Calculated properties

Crystal & Symmetry & System & Functional & Density of states within about 0.4 eV of the Fermi level [states/eV per atom] \\
\hline
SrCu$_{7}$O$_{12}$ & Im$\bar{3}$ & substitutional carbon impurity at the oxygen site, 1 out of 24 & LDA & 0.672 \\